Relaxed structures from a DFT study of these cases:
- a 2-atom Zn cluster on θ-TaN(0001), with a full layer of NH in the places of the next N
- a single Zn adatom on θ-TaN(0001), with a full layer of NH in the places of the next N
- a 3-atom Zn cluster on θ-TaN(0001), with a full layer of NH in the places of the next N
- a 4-atom Zn cluster on θ-TaN(0001), with a full layer of NH in the places of the next N
- a 5-atom Zn cluster on θ-TaN(0001), with a full layer of NH in the places of the next N
- a 6-atom Zn cluster on θ-TaN(0001), with a full layer of NH in the places of the next N

They can include metastable forms and reference structures, such as a clean host or a free molecule. Learned potentials proposed many of the starting structures, and made any amorphous part.

A slab (H12N48Ta48Zn2), relaxed in RPBE with the first 36 atoms held:
110
Lattice="10.1499 0 0 -5.0749 8.79 0 0 0 29.4" pbc="T T F"
Ta 0 0 2
Ta 5.075 0 2
Ta 2.537 1.465 2
Ta 7.612 1.465 2
Ta 0 2.93 2
Ta 5.075 2.93 2
Ta -2.538 4.395 2
Ta 2.537 4.395 2
Ta 0 5.86 2
Ta 5.075 5.86 2
Ta -2.538 7.325 2
Ta 2.537 7.325 2
N 3.383 0 3.44
N 8.458 0 3.44
N 0.846 1.465 3.44
N 5.921 1.465 3.44
N -1.692 2.93 3.44
N 3.383 2.93 3.44
N 0.846 4.395 3.44
N 5.921 4.395 3.44
N -1.692 5.86 3.44
N 3.383 5.86 3.44
N -4.229 7.325 3.44
N 0.846 7.325 3.44
Ta 0 0 4.88
Ta 5.075 0 4.88
Ta 2.537 1.465 4.88
Ta 7.612 1.465 4.88
Ta 0 2.93 4.88
Ta 5.075 2.93 4.88
Ta -2.538 4.395 4.88
Ta 2.537 4.395 4.88
Ta 0 5.86 4.88
Ta 5.075 5.86 4.88
Ta -2.538 7.325 4.88
Ta 2.537 7.325 4.88
N 3.383 0 6.335
N 8.458 0 6.335
N 0.846 1.465 6.335
N 5.92 1.465 6.335
N -1.692 2.93 6.335
N 3.383 2.93 6.335
N 0.846 4.395 6.335
N 5.921 4.395 6.335
N -1.692 5.86 6.336
N 3.383 5.86 6.335
N -4.229 7.325 6.335
N 0.846 7.325 6.335
Ta 0 0 7.814
Ta 5.075 0 7.814
Ta 2.537 1.465 7.814
Ta 7.612 1.465 7.814
Ta 0 2.93 7.814
Ta 5.075 2.93 7.814
Ta -2.538 4.395 7.815
Ta 2.537 4.395 7.814
Ta 0 5.86 7.815
Ta 5.075 5.86 7.814
Ta -2.538 7.325 7.815
Ta 2.537 7.325 7.814
N 3.384 0 9.24
N 8.458 0.001 9.239
N 0.846 1.466 9.239
N 5.921 1.464 9.239
N -1.692 2.93 9.24
N 3.383 2.93 9.239
N 0.846 4.395 9.24
N 5.92 4.396 9.24
N -1.692 5.861 9.241
N 3.384 5.86 9.24
N -4.229 7.324 9.24
N 0.845 7.326 9.24
Ta -0.001 0.001 10.724
Ta 5.074 0 10.726
Ta 2.537 1.465 10.725
Ta 7.612 1.466 10.725
Ta 0 2.931 10.725
Ta 5.075 2.93 10.723
Ta -2.538 4.396 10.726
Ta 2.538 4.395 10.725
Ta 0 5.86 10.726
Ta 5.075 5.86 10.727
Ta -2.537 7.326 10.726
Ta 2.537 7.326 10.725
N 3.383 0.001 11.985
N 8.458 0.001 11.982
N 0.845 1.465 11.982
N 5.92 1.467 11.982
N -1.692 2.93 11.983
N 3.385 2.93 11.981
N 0.847 4.395 11.984
N 5.921 4.393 11.984
N -1.692 5.86 11.986
N 3.382 5.861 11.982
N -4.229 7.328 11.982
N 0.847 7.325 11.983
H 3.386 0.009 13.003
H 8.456 0 13
H 0.844 1.467 13
H 5.924 1.462 13
H -1.684 2.928 13.001
H 3.383 2.927 12.999
H 0.847 4.394 13.002
H 5.919 4.391 13.001
H -1.698 5.862 13.004
H 3.381 5.863 13
H -4.23 7.331 12.999
H 0.846 7.325 13
Zn 3.803 2.271 16.904
Zn 5.719 5.642 17.024

A slab (H12N48Ta48Zn3), relaxed in PBEsol with the first 36 atoms held:
111
Lattice="10.1499 0 0 -5.0749 8.79 0 0 0 29.4" pbc="T T F"
Ta 0 0 2
Ta 5.075 0 2
Ta 2.537 1.465 2
Ta 7.612 1.465 2
Ta 0 2.93 2
Ta 5.075 2.93 2
Ta -2.538 4.395 2
Ta 2.537 4.395 2
Ta 0 5.86 2
Ta 5.075 5.86 2
Ta -2.538 7.325 2
Ta 2.537 7.325 2
N 3.383 0 3.44
N 8.458 0 3.44
N 0.846 1.465 3.44
N 5.921 1.465 3.44
N -1.692 2.93 3.44
N 3.383 2.93 3.44
N 0.846 4.395 3.44
N 5.921 4.395 3.44
N -1.692 5.86 3.44
N 3.383 5.86 3.44
N -4.229 7.325 3.44
N 0.846 7.325 3.44
Ta 0 0 4.88
Ta 5.075 0 4.88
Ta 2.537 1.465 4.88
Ta 7.612 1.465 4.88
Ta 0 2.93 4.88
Ta 5.075 2.93 4.88
Ta -2.538 4.395 4.88
Ta 2.537 4.395 4.88
Ta 0 5.86 4.88
Ta 5.075 5.86 4.88
Ta -2.538 7.325 4.88
Ta 2.537 7.325 4.88
N 3.383 0 6.308
N 8.458 0 6.308
N 0.845 1.466 6.308
N 5.92 1.465 6.308
N -1.692 2.93 6.308
N 3.383 2.93 6.308
N 0.845 4.395 6.308
N 5.921 4.395 6.308
N -1.692 5.86 6.308
N 3.383 5.86 6.308
N -4.229 7.325 6.308
N 0.845 7.325 6.308
Ta -0.001 0 7.758
Ta 5.074 -0.001 7.758
Ta 2.537 1.466 7.758
Ta 7.612 1.465 7.757
Ta -0.001 2.93 7.759
Ta 5.075 2.93 7.758
Ta -2.537 4.395 7.759
Ta 2.537 4.395 7.757
Ta -0.001 5.86 7.759
Ta 5.075 5.86 7.758
Ta -2.538 7.325 7.757
Ta 2.537 7.324 7.758
N 3.383 0.001 9.157
N 0.845 1.466 9.157
N 5.92 1.464 9.157
N -1.692 2.93 9.156
N 3.384 2.93 9.157
N 0.846 4.395 9.156
N 5.922 4.395 9.157
N -1.692 5.86 9.156
N 3.384 5.86 9.157
N -4.23 7.326 9.157
N 0.845 7.324 9.157
N 3.383 8.789 9.157
Ta -0.002 0.002 10.613
Ta 2.536 1.467 10.613
Ta 7.611 1.464 10.61
Ta -0.001 2.932 10.617
Ta 5.077 2.929 10.613
Ta -2.536 4.395 10.617
Ta 2.539 4.395 10.61
Ta -0.001 5.858 10.617
Ta 5.077 5.86 10.613
Ta -2.538 7.326 10.61
Ta 2.536 7.323 10.613
Ta -0.002 8.788 10.613
N 3.381 0.001 11.841
N 8.456 -0.001 11.841
N 0.847 1.462 11.845
N 5.921 1.463 11.841
N 3.385 2.931 11.841
N 8.454 2.923 11.845
N 0.854 4.395 11.845
N 5.917 4.395 11.845
N -1.696 5.867 11.845
N 3.385 5.859 11.841
N -4.229 7.327 11.841
N 0.847 7.328 11.845
H 8.458 0.008 12.862
H 0.85 1.458 12.871
H 5.927 1.469 12.862
H 3.377 2.934 12.862
H 8.424 2.872 12.873
H 0.914 4.397 12.873
H 5.912 4.396 12.871
H -1.724 5.92 12.873
H 3.377 5.857 12.862
H -4.223 7.322 12.862
H 0.85 7.333 12.871
H -1.691 8.783 12.862
Zn -0.073 3.058 14.751
Zn -2.39 4.396 14.752
Zn -0.073 5.733 14.754

A slab (H12N48Ta48Zn3), relaxed in PBEsol with the first 36 atoms held:
111
Lattice="10.1499 0 0 -5.0749 8.79 0 0 0 29.4" pbc="T T F"
Ta 0 0 2
Ta 5.075 0 2
Ta 2.537 1.465 2
Ta 7.612 1.465 2
Ta 0 2.93 2
Ta 5.075 2.93 2
Ta -2.538 4.395 2
Ta 2.537 4.395 2
Ta 0 5.86 2
Ta 5.075 5.86 2
Ta -2.538 7.325 2
Ta 2.537 7.325 2
N 3.383 0 3.44
N 8.458 0 3.44
N 0.846 1.465 3.44
N 5.921 1.465 3.44
N -1.692 2.93 3.44
N 3.383 2.93 3.44
N 0.846 4.395 3.44
N 5.921 4.395 3.44
N -1.692 5.86 3.44
N 3.383 5.86 3.44
N -4.229 7.325 3.44
N 0.846 7.325 3.44
Ta 0 0 4.88
Ta 5.075 0 4.88
Ta 2.537 1.465 4.88
Ta 7.612 1.465 4.88
Ta 0 2.93 4.88
Ta 5.075 2.93 4.88
Ta -2.538 4.395 4.88
Ta 2.537 4.395 4.88
Ta 0 5.86 4.88
Ta 5.075 5.86 4.88
Ta -2.538 7.325 4.88
Ta 2.537 7.325 4.88
N 3.383 0 6.308
N 8.458 0 6.308
N 0.846 1.465 6.308
N 5.92 1.465 6.308
N -1.692 2.93 6.308
N 3.383 2.93 6.308
N 0.846 4.395 6.308
N 5.92 4.395 6.308
N -1.692 5.86 6.308
N 3.383 5.86 6.308
N -4.229 7.325 6.308
N 0.846 7.325 6.308
Ta 0 0 7.758
Ta 5.075 0 7.758
Ta 2.537 1.465 7.758
Ta 7.612 1.465 7.758
Ta 0 2.93 7.758
Ta 5.075 2.93 7.758
Ta -2.538 4.395 7.758
Ta 2.538 4.395 7.758
Ta 0 5.86 7.758
Ta 5.075 5.86 7.758
Ta -2.538 7.325 7.758
Ta 2.537 7.325 7.758
N 3.383 0 9.158
N 8.458 0 9.158
N 0.846 1.465 9.158
N 5.92 1.465 9.156
N -1.692 2.93 9.156
N 3.383 2.93 9.156
N 0.846 4.395 9.158
N 5.921 4.395 9.155
N -1.692 5.86 9.156
N 3.383 5.86 9.156
N -4.23 7.325 9.156
N 0.846 7.325 9.158
Ta 5.074 0 10.613
Ta 10.149 0 10.613
Ta 2.538 1.464 10.613
Ta 7.611 1.467 10.614
Ta 0 2.931 10.613
Ta 5.074 2.929 10.612
Ta -2.537 4.395 10.612
Ta 2.539 4.395 10.614
Ta 0 5.859 10.613
Ta 5.074 5.861 10.612
Ta -2.539 7.323 10.614
Ta 2.538 7.326 10.613
N 3.383 -0.001 11.843
N 8.458 0 11.843
N 0.846 1.465 11.842
N 5.92 1.463 11.844
N -1.69 2.929 11.844
N 3.381 2.929 11.844
N 0.846 4.395 11.843
N 5.921 4.395 11.84
N -1.69 5.861 11.844
N 3.381 5.861 11.844
N -4.23 7.327 11.844
N 0.846 7.325 11.842
H 3.386 0.005 12.864
H 0.846 1.465 12.863
H 5.92 1.46 12.87
H -1.687 2.929 12.87
H 3.379 2.927 12.87
H 0.84 4.396 12.864
H 5.922 4.397 12.872
H -1.686 5.862 12.87
H 3.38 5.864 12.87
H -4.23 7.331 12.87
H 0.846 7.326 12.863
H 3.386 8.786 12.864
Zn 5.144 3.047 14.798
Zn 7.478 4.395 14.8
Zn 5.144 5.743 14.8

A slab (H12N48Ta48Zn3), relaxed in PBEsol with the first 36 atoms held:
111
Lattice="10.1499 0 0 -5.0749 8.79 0 0 0 29.4" pbc="T T F"
Ta 0 0 2
Ta 5.075 0 2
Ta 2.537 1.465 2
Ta 7.612 1.465 2
Ta 0 2.93 2
Ta 5.075 2.93 2
Ta -2.538 4.395 2
Ta 2.537 4.395 2
Ta 0 5.86 2
Ta 5.075 5.86 2
Ta -2.538 7.325 2
Ta 2.537 7.325 2
N 3.383 0 3.44
N 8.458 0 3.44
N 0.846 1.465 3.44
N 5.921 1.465 3.44
N -1.692 2.93 3.44
N 3.383 2.93 3.44
N 0.846 4.395 3.44
N 5.921 4.395 3.44
N -1.692 5.86 3.44
N 3.383 5.86 3.44
N -4.229 7.325 3.44
N 0.846 7.325 3.44
Ta 0 0 4.88
Ta 5.075 0 4.88
Ta 2.537 1.465 4.88
Ta 7.612 1.465 4.88
Ta 0 2.93 4.88
Ta 5.075 2.93 4.88
Ta -2.538 4.395 4.88
Ta 2.537 4.395 4.88
Ta 0 5.86 4.88
Ta 5.075 5.86 4.88
Ta -2.538 7.325 4.88
Ta 2.537 7.325 4.88
N 3.383 0 6.308
N 8.458 0 6.308
N 0.846 1.465 6.308
N 5.921 1.465 6.308
N -1.692 2.93 6.308
N 3.383 2.93 6.308
N 0.846 4.395 6.308
N 5.92 4.395 6.308
N -1.692 5.86 6.308
N 3.383 5.86 6.308
N -4.229 7.325 6.308
N 0.846 7.325 6.308
Ta 0 0 7.758
Ta 5.075 0 7.758
Ta 2.537 1.465 7.758
Ta 7.612 1.465 7.758
Ta 0 2.93 7.758
Ta 5.075 2.93 7.758
Ta -2.538 4.395 7.758
Ta 2.537 4.395 7.757
Ta 0 5.86 7.757
Ta 5.075 5.86 7.758
Ta -2.538 7.325 7.758
Ta 2.537 7.325 7.758
N 3.384 0 9.157
N 8.458 0 9.157
N 0.847 1.465 9.157
N 5.92 1.465 9.157
N -1.692 2.931 9.157
N 3.383 2.931 9.156
N 0.846 4.396 9.155
N 5.92 4.395 9.157
N -1.691 5.86 9.156
N 3.383 5.859 9.156
N -4.229 7.325 9.157
N 0.845 7.324 9.156
Ta 0 0.001 10.613
Ta 5.075 0 10.613
Ta 2.538 1.465 10.614
Ta 7.612 1.465 10.613
Ta -0.001 2.929 10.611
Ta 5.074 2.93 10.614
Ta -2.538 4.396 10.614
Ta 2.537 4.395 10.612
Ta 0 5.86 10.612
Ta 5.074 5.86 10.613
Ta -2.538 7.325 10.614
Ta 2.537 7.324 10.614
N 3.384 0 11.844
N 8.459 0.002 11.843
N 0.846 1.465 11.844
N 5.922 1.466 11.843
N -1.692 2.931 11.844
N 3.384 2.93 11.845
N 0.843 4.391 11.839
N 5.92 4.396 11.844
N -1.693 5.861 11.845
N 3.385 5.864 11.842
N -4.229 7.326 11.843
N 0.848 7.329 11.842
H 8.458 0 12.864
H 0.851 1.474 12.864
H 5.918 1.467 12.863
H -1.686 2.939 12.864
H 3.385 2.945 12.87
H 0.848 4.399 12.867
H 5.912 4.4 12.864
H -1.68 5.869 12.87
H 3.381 5.86 12.868
H -4.226 7.324 12.863
H 0.847 7.324 12.868
H -1.684 8.785 12.864
Zn 2.428 4.431 14.88
Zn 0.089 5.787 14.878
Zn 0.676 4.106 16.959

A slab (H12N48Ta48Zn3, net moment 1.1 μB), relaxed in r2SCAN+rVV10 with the first 36 atoms held:
111
Lattice="10.1499 0 0 -5.0749 8.79 0 0 0 29.4" pbc="T T F"
Ta 0 0 2
Ta 5.075 0 2
Ta 2.537 1.465 2
Ta 7.612 1.465 2
Ta 0 2.93 2
Ta 5.075 2.93 2
Ta -2.538 4.395 2
Ta 2.537 4.395 2
Ta 0 5.86 2
Ta 5.075 5.86 2
Ta -2.538 7.325 2
Ta 2.537 7.325 2
N 3.383 0 3.44
N 8.458 0 3.44
N 0.846 1.465 3.44
N 5.921 1.465 3.44
N -1.692 2.93 3.44
N 3.383 2.93 3.44
N 0.846 4.395 3.44
N 5.921 4.395 3.44
N -1.692 5.86 3.44
N 3.383 5.86 3.44
N -4.229 7.325 3.44
N 0.846 7.325 3.44
Ta 0 0 4.88
Ta 5.075 0 4.88
Ta 2.537 1.465 4.88
Ta 7.612 1.465 4.88
Ta 0 2.93 4.88
Ta 5.075 2.93 4.88
Ta -2.538 4.395 4.88
Ta 2.537 4.395 4.88
Ta 0 5.86 4.88
Ta 5.075 5.86 4.88
Ta -2.538 7.325 4.88
Ta 2.537 7.325 4.88
N 3.383 0 6.314
N 8.458 0 6.315
N 0.845 1.465 6.314
N 5.92 1.465 6.314
N -1.692 2.93 6.314
N 3.383 2.93 6.315
N 0.845 4.395 6.314
N 5.921 4.395 6.314
N -1.692 5.86 6.316
N 3.383 5.86 6.314
N -4.229 7.325 6.314
N 0.845 7.325 6.314
Ta 0 0.001 7.769
Ta 5.074 -0.001 7.77
Ta 2.537 1.465 7.769
Ta 7.612 1.465 7.769
Ta -0.001 2.931 7.771
Ta 5.075 2.93 7.769
Ta -2.537 4.395 7.77
Ta 2.537 4.395 7.769
Ta 0 5.86 7.77
Ta 5.075 5.86 7.77
Ta -2.538 7.325 7.769
Ta 2.537 7.324 7.769
N 3.389 0.001 9.173
N 8.458 0 9.171
N 0.842 1.471 9.174
N 5.917 1.459 9.173
N -1.687 2.93 9.174
N 3.383 2.93 9.171
N 0.843 4.391 9.173
N 5.919 4.4 9.174
N -1.692 5.859 9.172
N 3.39 5.86 9.173
N 0.842 7.329 9.174
N 5.917 7.321 9.173
Ta 10.133 0.002 10.637
Ta 7.618 1.45 10.632
Ta 2.544 1.48 10.637
Ta -0.001 2.931 10.648
Ta 5.06 2.929 10.636
Ta -2.529 4.409 10.643
Ta 2.548 4.382 10.632
Ta -0.016 5.86 10.643
Ta 5.077 5.861 10.641
Ta -2.531 7.314 10.632
Ta 2.545 7.337 10.636
Ta -0.002 8.789 10.641
N 3.367 0 11.866
N 8.457 0 11.866
N 0.855 1.449 11.869
N 5.928 1.477 11.865
N 3.384 2.931 11.866
N 8.44 2.923 11.868
N 0.861 4.407 11.868
N 5.922 4.383 11.867
N -1.696 5.868 11.868
N 3.369 5.859 11.865
N -4.222 7.339 11.866
N 0.855 7.317 11.867
H 8.459 0.006 12.878
H 0.883 1.399 12.883
H 5.94 1.497 12.878
H 3.377 2.931 12.878
H 8.372 2.854 12.881
H 0.954 4.433 12.881
H 5.9 4.365 12.882
H -1.738 5.942 12.881
H 3.345 5.859 12.877
H -4.208 7.35 12.878
H 0.881 7.327 12.882
H -1.724 8.784 12.878
Zn -0.062 3.042 14.775
Zn -2.384 4.385 14.818
Zn -0.063 5.725 14.819

A slab (H12N48Ta48Zn3), relaxed in RPBE with the first 36 atoms held:
111
Lattice="10.1499 0 0 -5.0749 8.79 0 0 0 29.4" pbc="T T F"
Ta 0 0 2
Ta 5.075 0 2
Ta 2.537 1.465 2
Ta 7.612 1.465 2
Ta 0 2.93 2
Ta 5.075 2.93 2
Ta -2.538 4.395 2
Ta 2.537 4.395 2
Ta 0 5.86 2
Ta 5.075 5.86 2
Ta -2.538 7.325 2
Ta 2.537 7.325 2
N 3.383 0 3.44
N 8.458 0 3.44
N 0.846 1.465 3.44
N 5.921 1.465 3.44
N -1.692 2.93 3.44
N 3.383 2.93 3.44
N 0.846 4.395 3.44
N 5.921 4.395 3.44
N -1.692 5.86 3.44
N 3.383 5.86 3.44
N -4.229 7.325 3.44
N 0.846 7.325 3.44
Ta 0 0 4.88
Ta 5.075 0 4.88
Ta 2.537 1.465 4.88
Ta 7.612 1.465 4.88
Ta 0 2.93 4.88
Ta 5.075 2.93 4.88
Ta -2.538 4.395 4.88
Ta 2.537 4.395 4.88
Ta 0 5.86 4.88
Ta 5.075 5.86 4.88
Ta -2.538 7.325 4.88
Ta 2.537 7.325 4.88
N 3.383 0 6.335
N 8.458 0 6.335
N 0.846 1.465 6.335
N 5.921 1.465 6.335
N -1.692 2.93 6.335
N 3.383 2.93 6.335
N 0.845 4.395 6.335
N 5.921 4.395 6.335
N -1.692 5.86 6.335
N 3.383 5.86 6.335
N -4.229 7.325 6.335
N 0.846 7.325 6.335
Ta 0 0 7.814
Ta 5.075 0 7.814
Ta 2.537 1.465 7.814
Ta 7.612 1.465 7.814
Ta 0 2.93 7.814
Ta 5.075 2.93 7.814
Ta -2.538 4.395 7.814
Ta 2.537 4.395 7.814
Ta 0 5.86 7.814
Ta 5.075 5.86 7.814
Ta -2.538 7.325 7.814
Ta 2.537 7.325 7.814
N 3.383 0 9.24
N 8.458 0 9.24
N 0.846 1.465 9.24
N 5.92 1.465 9.24
N -1.692 2.93 9.24
N 3.383 2.93 9.24
N 0.846 4.395 9.24
N 5.92 4.395 9.24
N -1.692 5.86 9.24
N 3.383 5.86 9.24
N -4.229 7.325 9.24
N 0.846 7.325 9.24
Ta 0 0 10.725
Ta 5.075 0 10.725
Ta 2.537 1.465 10.725
Ta 7.612 1.465 10.725
Ta 0 2.93 10.726
Ta 5.075 2.93 10.725
Ta -2.537 4.395 10.726
Ta 2.537 4.395 10.725
Ta 0 5.86 10.726
Ta 5.075 5.86 10.725
Ta -2.538 7.325 10.725
Ta 2.537 7.325 10.725
N 3.383 0 11.983
N 8.458 0 11.983
N 0.845 1.465 11.983
N 5.92 1.465 11.983
N -1.692 2.93 11.984
N 3.383 2.93 11.983
N 0.846 4.395 11.984
N 5.921 4.395 11.983
N -1.692 5.86 11.984
N 3.383 5.86 11.983
N -4.229 7.326 11.983
N 0.846 7.325 11.983
H 3.383 0.001 13
H 8.459 0.002 13
H 0.847 1.463 13.001
H 5.921 1.466 13
H 3.382 2.93 13
H 8.456 2.926 13.001
H 0.85 4.395 13.001
H 5.918 4.395 13.001
H -1.694 5.864 13.001
H 3.383 5.86 13
H -4.23 7.326 13
H 0.847 7.327 13.001
Zn 0.07 2.748 16.555
Zn 7.653 4.255 16.598
Zn 0.091 5.724 16.565

A slab (H12N48Ta48Zn3, net moment 1.1 μB), relaxed in r2SCAN+rVV10 with the first 36 atoms held:
111
Lattice="10.1499 0 0 -5.0749 8.79 0 0 0 29.4" pbc="T T F"
Ta 0 0 2
Ta 5.075 0 2
Ta 2.537 1.465 2
Ta 7.612 1.465 2
Ta 0 2.93 2
Ta 5.075 2.93 2
Ta -2.538 4.395 2
Ta 2.537 4.395 2
Ta 0 5.86 2
Ta 5.075 5.86 2
Ta -2.538 7.325 2
Ta 2.537 7.325 2
N 3.383 0 3.44
N 8.458 0 3.44
N 0.846 1.465 3.44
N 5.921 1.465 3.44
N -1.692 2.93 3.44
N 3.383 2.93 3.44
N 0.846 4.395 3.44
N 5.921 4.395 3.44
N -1.692 5.86 3.44
N 3.383 5.86 3.44
N -4.229 7.325 3.44
N 0.846 7.325 3.44
Ta 0 0 4.88
Ta 5.075 0 4.88
Ta 2.537 1.465 4.88
Ta 7.612 1.465 4.88
Ta 0 2.93 4.88
Ta 5.075 2.93 4.88
Ta -2.538 4.395 4.88
Ta 2.537 4.395 4.88
Ta 0 5.86 4.88
Ta 5.075 5.86 4.88
Ta -2.538 7.325 4.88
Ta 2.537 7.325 4.88
N 3.383 0 6.314
N 8.458 0 6.315
N 0.846 1.465 6.314
N 5.921 1.465 6.314
N -1.692 2.93 6.314
N 3.383 2.93 6.315
N 0.846 4.395 6.314
N 5.92 4.395 6.314
N -1.692 5.86 6.315
N 3.383 5.86 6.314
N -4.229 7.325 6.314
N 0.846 7.325 6.314
Ta 0 0 7.769
Ta 5.074 0 7.77
Ta 2.537 1.465 7.769
Ta 7.612 1.465 7.769
Ta 0 2.93 7.77
Ta 5.075 2.93 7.769
Ta -2.538 4.395 7.769
Ta 2.537 4.395 7.77
Ta 0 5.86 7.77
Ta 5.075 5.86 7.77
Ta -2.538 7.325 7.769
Ta 2.537 7.325 7.769
N 3.389 0 9.173
N 8.458 0 9.172
N 0.842 1.469 9.172
N 5.917 1.46 9.174
N -1.686 2.929 9.172
N 3.383 2.931 9.171
N 0.843 4.39 9.174
N 5.918 4.4 9.173
N -1.691 5.86 9.171
N 3.389 5.859 9.173
N 0.842 7.33 9.173
N 5.918 7.319 9.173
Ta 5.072 0.001 10.64
Ta 7.619 1.449 10.637
Ta 2.543 1.48 10.637
Ta -0.001 2.928 10.641
Ta 5.06 2.93 10.636
Ta -2.528 4.407 10.636
Ta 2.547 4.382 10.64
Ta -0.016 5.862 10.639
Ta 5.076 5.858 10.64
Ta -2.53 7.312 10.636
Ta 2.543 7.336 10.636
Ta 5.058 8.788 10.637
N 3.368 0.001 11.866
N 0.852 1.45 11.867
N 5.927 1.477 11.867
N 3.385 2.926 11.868
N 8.441 2.928 11.866
N 0.851 4.404 11.864
N 5.929 4.382 11.866
N -1.696 5.86 11.868
N 3.374 5.863 11.866
N -4.222 7.336 11.867
N 0.853 7.319 11.866
N 3.382 8.789 11.868
H 8.464 0.009 12.88
H 0.873 1.41 12.881
H 5.936 1.49 12.88
H 3.404 2.896 12.882
H 8.396 2.926 12.881
H 0.854 4.41 12.882
H 5.932 4.365 12.879
H -1.733 5.861 12.882
H 3.374 5.888 12.883
H 0.875 7.33 12.883
H -4.215 7.352 12.88
H -1.724 8.785 12.879
Zn 2.421 4.44 14.819
Zn 0.086 5.79 14.818
Zn 0.083 3.091 14.874

A slab (H12N48Ta48Zn3), relaxed in RPBE with the first 36 atoms held:
111
Lattice="10.1499 0 0 -5.0749 8.79 0 0 0 29.4" pbc="T T F"
Ta 0 0 2
Ta 5.075 0 2
Ta 2.537 1.465 2
Ta 7.612 1.465 2
Ta 0 2.93 2
Ta 5.075 2.93 2
Ta -2.538 4.395 2
Ta 2.537 4.395 2
Ta 0 5.86 2
Ta 5.075 5.86 2
Ta -2.538 7.325 2
Ta 2.537 7.325 2
N 3.383 0 3.44
N 8.458 0 3.44
N 0.846 1.465 3.44
N 5.921 1.465 3.44
N -1.692 2.93 3.44
N 3.383 2.93 3.44
N 0.846 4.395 3.44
N 5.921 4.395 3.44
N -1.692 5.86 3.44
N 3.383 5.86 3.44
N -4.229 7.325 3.44
N 0.846 7.325 3.44
Ta 0 0 4.88
Ta 5.075 0 4.88
Ta 2.537 1.465 4.88
Ta 7.612 1.465 4.88
Ta 0 2.93 4.88
Ta 5.075 2.93 4.88
Ta -2.538 4.395 4.88
Ta 2.537 4.395 4.88
Ta 0 5.86 4.88
Ta 5.075 5.86 4.88
Ta -2.538 7.325 4.88
Ta 2.537 7.325 4.88
N 3.383 0 6.335
N 8.458 0 6.335
N 0.846 1.465 6.335
N 5.921 1.465 6.335
N -1.692 2.93 6.335
N 3.383 2.93 6.335
N 0.846 4.395 6.335
N 5.92 4.395 6.335
N -1.692 5.86 6.335
N 3.383 5.86 6.335
N -4.229 7.325 6.335
N 0.846 7.325 6.335
Ta 0 0 7.814
Ta 5.075 0 7.814
Ta 2.537 1.465 7.815
Ta 7.612 1.465 7.814
Ta 0 2.93 7.814
Ta 5.075 2.93 7.814
Ta -2.538 4.395 7.814
Ta 2.537 4.395 7.814
Ta 0 5.86 7.814
Ta 5.075 5.86 7.814
Ta -2.538 7.325 7.814
Ta 2.537 7.325 7.814
N 3.383 0 9.241
N 8.458 -0.001 9.24
N 0.846 1.465 9.24
N 5.92 1.465 9.24
N -1.692 2.93 9.24
N 3.383 2.93 9.241
N 0.846 4.395 9.24
N 5.92 4.395 9.24
N -1.692 5.86 9.24
N 3.383 5.859 9.24
N -4.229 7.324 9.24
N 0.845 7.324 9.24
Ta -0.001 0 10.724
Ta 5.075 0 10.726
Ta 2.537 1.465 10.727
Ta 7.612 1.464 10.725
Ta 0 2.93 10.726
Ta 5.074 2.93 10.725
Ta -2.538 4.394 10.725
Ta 2.537 4.394 10.726
Ta 0 5.859 10.727
Ta 5.075 5.859 10.725
Ta -2.538 7.324 10.726
Ta 2.537 7.324 10.725
N 3.383 -0.001 11.984
N 0.845 1.464 11.983
N 5.921 1.465 11.982
N -1.692 2.929 11.984
N 3.383 2.929 11.984
N 0.846 4.395 11.986
N 5.921 4.395 11.982
N -1.692 5.859 11.983
N 3.383 5.86 11.982
N -4.23 7.325 11.982
N 0.846 7.325 11.983
N 3.383 8.788 11.983
H 0.84 1.463 13
H 5.923 1.469 13
H 3.384 2.93 13.002
H 8.458 2.928 13.001
H 0.848 4.392 13.004
H 5.925 4.395 13
H -1.694 5.856 13.001
H 3.387 5.862 13
H 0.844 7.331 13
H 5.917 7.326 12.999
H -1.691 8.787 13.002
H 3.381 8.783 13
Zn -0.454 3.672 16.448
Zn 2.128 5.171 16.584
Zn -0.43 6.661 16.667
